DFT results

| compound | symmetry | case | functional | theoretical max. energy gap near EF [eV] | theoretical HOMO-LUMO gap [eV] |
|---|---|---|---|---|---|
| Ga3Al4As2Sb5 | P1 | neutral Al vacancy (site 2 of 4), 28-atom cell | DFT-HSE06 | 0.712 | 0.000 |